Calculations on a regular Hf atom (as a self-trapping site) near the interface of HfO2/SiO2 on Si(001) (0.7 Å into the amorphous SiO2 from interface 2, the first interface of SiO2 with HfO2, at a site bonded to 5 O) with r2SCAN (remark: one site in one model; shallow levels aren't counted) yield a thermodynamically stable charge state across the entire band gap of Si of 0.00 e.
Calculations on a regular Si atom (as a self-trapping site) near the interface of SiO2 on Si(001) (model 3) (d = 3.4 Å from interface 2 into a-SiO2, local coordination 4 × O) with HSE06 (remark: one site in one model; shallow levels aren't counted) yield a thermodynamically stable charge state across the entire band gap of Si of 0.00 e.